Calculated properties

Compound; Space group; Method; Energy of formation [eV per atom]
PbSiGe2; No. 156; DFT (PBEsol); 0.27